First-principles data

crystal; space group; case; method; remark; result
4H-SiC; #186; S atom occupying a C lattice site neighboring a Si vacancy defect, 4H polytype, charge 0, spin 1, on the hexagonal site of C and the hexagonal site of Si, about Cs symmetry, nucleus: C with 3 Si at 1.82 Å, 3.33 Å from the atom with the most spin; PBEsol on HSE06 geometries; -; "isotropic ¹³C hyperfine coupling constant 42.4 MHz; b(¹³C) (where A∥ = a + 2b) 18.2 MHz; atomic spin population (Voronoi partitioning) 0.425 electrons"
diamond (C); -; Al-vacancy complex, charge -1, spin 1, about D3d symmetry, nucleus: C with 4 C at 1.51 to 1.55 Å, 1.51 Å from the atom with the most spin, mean of 12 alike; r2SCAN on HSE06 geometries; in a test radical the isotropic part was over 25% off the all-electron value; "isotropic ¹³C hyperfine coupling constant -2.73 MHz; b(¹³C) (where A∥ = a + 2b) 0.91 MHz"